Simulation summary

Formula, Symmetry, experimental value, Functional, Result
iron oxyfluoride, Pmmn, "FeOF (rutile, P42/mnm): density 4.55 g/cm³ (single crystal, X-ray density, X-ray cell)", r²SCAN+rVV10, theoretical density 4.63 g/cm^3; E_compound − E_competing phases 81 meV atom⁻¹; cohesive energy Ec 4.95 eV per atom
LiMnF3, P21, -, r2SCAN, magnetic moment per atom 0.50 μB per atom
iron(II) oxide, P2, -, r²SCAN+U, maximal altermagnetic spin-splitting energy 0.35 eV; mean altermagnetic band splitting 0.070 eV; energy of the lowest non-altermagnetic order relative to the lowest altermagnetic order 6.5 meV per magnetic atom
CsYCuSe3, Cmcm, -, r²SCAN+rVV10, Se p-orbital weight at the Fermi level EF 69 %